Computed values

Crystal & Space group & Functional & Remark & Highest phonon wavenumber at q = 0 (without LO–TO splitting) [cm-1] \\
\hline
YAlO3 & R32 & SCAN & without LO-TO splitting & 721 \\